Calculated properties

Mo3TlSe3 [P63/m] by DFT (PBEsol) => volume 21.9 Å³/atom
Ba4Mg2P3Cl3 [C2/m] by DFT (PBEsol) => volume 31.2 Å³/atom